formula, space group, system, theory, energy difference ΔE with respect to the unstrained lattice [meV/atom], longitudinal stress in uniaxial tension (+) or compression (−) [GPa]
In2PtGeO6, R3, uniaxial [0001] strain of +1.2%, r²SCAN, 0.649, 1.464